At the r2SCAN ΔSCF on r2SCAN+rVV10 geometries level, a surface Ti atom (bonded to 5 O, and to O of the adsorbate; 0.7 Å below the adsorbate-free surface's top heavy atom) beside intact adsorbed H2O on bare anatase-phase TiO2 (101) substrate (surface coverage 0.86 nm⁻²) (remark: less sure for a transition metal in a compound) shows a Ti 2p3/2 core-level shift with respect to the substrate line of 0.07 eV, a Ti 2p3/2 initial-state shift vs. the substrate line of -0.14 eV and a final-state term of ΔE_B(Ti 2p3/2) relative to the substrate peak of 0.21 eV.